Simulation summary

formula; symmetry; case; theory; acceptor level above the VBM [eV]; energy separation between the deepest defect level and the nearest band edge [eV]
ordered Cd0.25Zn0.75Se; P-43m; point defect K(Cd); r2SCAN, against HSE06's band edges; 0.71; 0.71